When Ca1 F1 Mg1 Nb1 O4 (C2/c) is calculated with r²SCAN, the formation enthalpy is -3.2 eV per atom.

When Sr2Ag3Ga5 (Ibam) is calculated with r²SCAN, the ⟨q_Bader⟩(Sr) is 1.40 e, the ⟨q_Bader⟩(Ag) is -0.65 e and the ⟨q_Bader⟩(Ga) is -0.17 e.

We ran r²SCAN on B2 Cr1 Rh5 Sc2 (P4/mbm) and found that its Sc 3d partial density of states at the Fermi level per eV per Sc atom is 0.21, its Cr 3d partial density of states at the Fermi level per eV per Cr atom is 0.56, its Rh 4d partial density of states at the Fermi level per eV per Rh atom is 0.33 and its B 2p partial density of states at the Fermi level per eV per B atom is 0.11.

We ran r²SCAN+rVV10 on C14H7N3O6 (P2/c) and found that its hole band mass in a direction inclined at 4° to [100] is 1.4 m_0 and its m* of holes at 4° from the normal to (001) is 7.9 m_0.